Calculated properties

1. Sr4Cu2O7 (C2/m), temperature: 600: HSE06 κL along the highest-κL direction (BTE, HSE06, 600 K) 1.57 W m⁻¹ K⁻¹, average lattice thermal conductivity without isotope scattering at 600 K from the Boltzmann transport equation using HSE06 1.31 W m⁻¹ K⁻¹, fraction of the scattering of heat-carrying phonons arising from four-phonon (4ph) processes in an HSE06 Boltzmann transport calculation at 600 K 13.5 %, phonon mean free path at 50% cumulative lattice thermal conductivity at 600 K (BTE, HSE06) 8.4 nm, a-axis lattice thermal conductivity at 600 K (BTE, HSE06) 1.19 W m⁻¹ K⁻¹, b-axis lattice thermal conductivity at 600 K (HSE06, phonon BTE) 1.18 W m⁻¹ K⁻¹